Calculated properties

Task: estimate the rev-vdW-DF2 result for a neutral Te vacancy (next to 3 Sn) in CdSnGe2Te2 in R3m (24-atom cell).
Answer: density of states within about 0.4 eV of the Fermi energy 0.485 states/eV per atom

Q: What does r²SCAN give for tetragonal ordered CdS$_{0.5}$Se$_{0.5}$ in P4/mmm?
A: The a-axis lattice constant is 3.947 Å, the lattice parameter c is 5.575 Å, the crystal density is 6.420 g/cm³, the mean NN distance is 2.788 Å and the mean Cd–neighbor distance (6 nearest neighbors) is 2.790 Å.

Q: What does PBE+D3(BJ) give for substitutional copper on the cadmium site (Cu$_{Cd}$) in tetragonal CdTeMoO$_{6}$ in P-42$_{1}$m (1-in-4 replacement)?
A: The a-axis lattice constant is 5.274 Å, the lattice parameter c is 8.989 Å, the mean distance between the dopant and its 4 nearest neighbours is 2.013 Å and the volumetric strain based on volume per atom is -1.853 %.

Q: What does PW91 give for the (001) surface of Co in Fm-3m (5.2 Å film) (remark: doubtful: it includes the strain energy of another functional's geometry)?
A: The γ$_{surf}$ is 2.9 J m-2.
As measured, Co (Fm-3m) has a mean surface energy of 2.282 J/m² (high temperature, near melting point).

Q: What does GGA-PBEsol give for the (11-20) surface of In4GaPAs4 in R3m (6.3 Å film)?
A: The IP is 5.0 eV.

Task: estimate the GGA-PBEsol result for the tetragonal ordered AlAs$_{0.8}$Sb$_{0.2}$ (100) surface in I-4m2 (t$_{film}$ = 8.2 Å).
Answer: mean NN distance 2.463 Å, geometric slab thickness excluding atomic radii 7.054 Å and smallest interatomic separation 2.429 Å

Task: estimate the GGA-PBE result for the tetragonal NbN (110) surface in I4$_{1}$md (t$_{film}$ = 5.1 Å).
Answer: γ$_{surf}$ 2.7 J m-2

Task: estimate the MACE-MPA-0 (machine-learned potential) result for ZrTi4N5 in Immm.
Answer: G$_{H}$ 139.2 GPa, E$_{Hill}$ 351.3 GPa, isotropic Poisson ratio (VRH) 0.262, longitudinal sound velocity v$_{l}$ (polycrystalline) 8.658 km/s, shear sound speed (polycrystalline) 4.915 km/s and elastic Debye temperature θ$_{D}$ 751.0 K

Task: estimate the GGA-PBE result for substitutional tin on the arsenic site (Sn$_{As}$) in rhombohedral Li$_{2}$NbAsO$_{6}$ in R3 (1-in-4 replacement).
Answer: total spin moment per cell 1 Bohr magnetons and maximum atom-resolved spin moment 0.126 Bohr magnetons

Task: estimate the GGA-PBEsol result for the monoclinic CoPd (001) surface in C2/m (t$_{film}$ = 8.7 Å).
Answer: net magnetization 1.1 Bohr magnetons per atom

Task: estimate the GGA-PBE result for the monoclinic FeSbS (010) surface in P2$_{1}$/c (t$_{film}$ = 5.8 Å) (remark: doubtful).
Answer: electron affinity χ 4.7 eV

Q: What does r²SCAN give for substitutional niobium on the zirconium site (Nb$_{Zr}$) (site 1 of 2) in monoclinic HfZr$_{2}$TiSi$_{4}$ in Pm (x_Nb = 25%)?
A: The density of states within about 0.4 eV of the Fermi energy is 0.340 states/eV per atom.